We ran r2SCAN on Na2H3CO4F (P21/m) (+1% biaxial strain in the (010) plane) and found that its lattice parameter a is 5.069 angstrom, its unit-cell parameter b is 6.159 angstrom, its unit-cell edge length c is 7.176 angstrom, its density ρ is 2.230 g cm⁻³, its average nearest-neighbor distance ⟨dNN⟩ is 1.362 angstrom and its minimum first-shell distance around Na is 2.334 angstrom.